First-principles data

vanadium substitutional V_Zr in free-standing ML 1T-ZrS₂
functional: rev-vdW-DF2
remark: such values missed their lab check
E(2+/0) - E_VBM: -0.29 eV
E_CBM - E(2+/0): 1.42 eV
ε(+2/0) − E_vac: -6.88 eV

ligand exchange between [TeOF(OH)₄]⁻ and HF yielding [TeOF₂(OH)₃]⁻ and H₂O in aqueous solution
functional: PBE0-D3(BJ)/SMD//B3LYP-D4 with 12 explicit outer waters
remark: not checked against measurements, and ωB97M-V/SMD's mean absolute error on binding constants is 1.8 log units
decimal logarithm of the equilibrium constant K at 25 °C: -2.0

the aqueous cleavage of the Si-O bond of Si(OH)3-OB(OH)3⁻ (a cluster model of borosilicate glass) by OH⁻, 3 further explicit waters, etchant at 1 mol/L, associative path
functional: ωB97M-V/C-PCM//B3LYP-D4
remark: this method missed its lab check; continuum solvation is poor at so high a charge
largest free energy barrier at 25 °C measured from the reactants or any preceding minimum: 58.4 kJ mol⁻¹
log10 k (Eyring, per bond, k in s⁻¹, 25 °C, 1 M etchant): 2.6

bare TiN(100) surface, reaction Si(nBu)(OH)3 → C4H11O3Si* + H* (by O-H scission, with the H going to the surface's N; Si(nBu)(OH)3 = butyltrihydroxysilane), surface cell area 1.16 nm², p = 10 Pa
functional: transition-state theory on rev-vdW-DF2//r2SCAN+rVV10
remark: this method missed its lab check on sticking probabilities
Arrhenius E_a of the reaction from the adsorbed state at 250 °C: 0.37 eV
log10 of the first-order rate constant for reaction of the adsorbed species, in s⁻¹, at 250 °C: 10.8
log10 of the reverse rate constant in s⁻¹ at 250 °C: 9.3
log10 of the site-normalised forward rate (s⁻¹) at 250 °C, reverse step neglected: 4.3

bare NiAl(110) surface, O atom (bonded to 2 Al and Ni of the surface) of reacted CO2 (split into O (on Al and Ni) and CO (on Ni)), surface coverage 1.08 nm⁻²
functional: RPBE ΔSCF on r2SCAN+rVV10 geometries
remark: not checked against measurements; other products may be lower
O 1s BE shift (after adding the work function of the surface without adsorbates, reference: O attached to C in CO₂ vapor): -6.86 eV

w-AlN:La with La at 8.33% of cation sites, (0001) film, biaxial strain ε = -3%, one Al₄₄La₄N₄₈ quasirandom cell, no domain walls
functional: DFT (r2SCAN)
remark: not checked against measurements
second-order elastic constant C11: 378 GPa
second-order elastic constant C12: 174 GPa
second-order elastic constant C13: 116 GPa
second-order elastic constant C33: 396 GPa
second-order elastic constant C44: 87 GPa

Au, substitutional Sn
functional: DFT (PBEsol)
remark: this method missed its lab check
hydrostatic strain-induced shift in formation energy at ΔV/V = -1.5%: 87 meV
hydrostatic strain-induced shift in formation energy at ΔV/V = +1.5%: -85 meV
ΔE_f at -2% biaxial strain in the (111) plane: 22 meV
ΔE_f at +2% biaxial strain in the (111) plane: -112 meV
strain-induced shift in formation energy, uniaxial stress along [100], ε = -1%: -1 meV
strain-induced shift in formation energy, uniaxial stress along [100], ε = +1%: -9 meV

w-Al₀.₈₃Sc₀.₁₇N:Lu with Lu at 4.17% of cation sites, stress-free, Al₃₈Sc₈Lu₂N₄₈ SQS supercell, one configuration
functional: r2SCAN+rVV10
v_L along c at constant D: 9.17 km s⁻¹

a-InGaZnO₄ at a low density of 5.24 g/cm³, O atom (neighbours Ga at 1.90 Å (which has 4 O), Ga at 1.95 Å (4 O), Zn at 2.11 Å (4 O), In at 2.27 Å (6 O)), sample 6, generated by quenching, no defect introduced
functional: LAK ΔSCF on r2SCAN geometries
remark: not checked against measurements; a learned potential made the glass
O 1s XPS binding energy shift vs. the mean over O atoms in the defect-free film: 0.85 eV

the gas-phase reaction Ca(acnac)2 → Ca(acnac) + acnac, acnac: 4-methylamino-3-penten-2-onato
functional: ωB97M(2)//PBE0-D3(BJ)
remark: not checked against measurements
enthalpy of bond dissociation at 298 K: 462.4 kJ mol⁻¹

clean W(110), triethylaluminium adsorbed, supercell area of 1.13 nm²
functional: optB88-vdW//r2SCAN+rVV10
remark: not checked against measurements; a lower, reacted state exists
molecular adsorption energy (negative if bound): -2.13 eV

amorphous In-Ga-Zn oxide (In:Ga:Zn = 4:1:1), In atom (bonded to 5 O; 3.20 Å from the defect) at interstitial H (charge +1; as a hydroxyl; nearest metals In at 2.6 Å, In at 2.6 Å, In at 2.7 Å, In at 3.2 Å and In at 3.5 Å)
functional: DFT (r2SCAN)
remark: such values missed their lab check, which had only other elements; a learned potential made the glass; the structure isn't a minimum in HSE06
¹¹⁵In quadrupole coupling C_Q (eQV_zz/h): 273 MHz
electric field gradient asymmetry parameter: 0.54

Si-Si bond cleavage in Si(SiH₃)₂(OH)-SiH₃ (a cluster model of silicon) by HF in aqueous solution, associative alternative to the lowest reaction path identified, at 1 M etchant with 6 more explicit waters
functional: ωB97M-V/C-PCM//B3LYP-D4
remark: this method missed its lab check
largest free energy barrier at 25 °C measured from the reactants or any preceding minimum: 106.1 kJ mol⁻¹

reaction chain-C6* → CCCC* + C2* on Si-terminated IrSi(011) (axes b < a < c), chain-C6: a chain of bare carbon atoms
functional: optB88-vdW//rev-vdW-DF2
remark: the same calculation in rev-vdW-DF2 missed its lab check
activation energy (E_a) relative to the adsorbed reactant state: 1.88 eV

reaction BF₃(NH₃)(g) + e⁻ → BF₃(g) + NH₃⁺(g) + 2e⁻
functional: B2GP-PLYP-D3(BJ)//ωB97X-D3(BJ)
remark: not checked against measurements
thermodynamic threshold energy at 0 K: 10.86 eV

4H-SiC (space group P63mc), O on C's site next to P on Si's site, 4H polytype, charge +2, spin 1/2, on the hexagonal site of C and the quasi-cubic site of Si, about Cs symmetry, nucleus: Si with 4 C at 1.86 to 1.91 Å, 2.9 Å from the atom with the most spin, mean of 2 alike
functional: r2SCAN on HSE06 geometries
Voronoi atomic spin population ρ: 0.028 electrons